Calculated properties

r2SCAN+rVV10 run on monoclinic MgCl2·2H2O (C2/m, monoclinic) finished: binding energy of chains = 437 meV/Å, binding energy of chains without the dispersion term = 361 meV/Å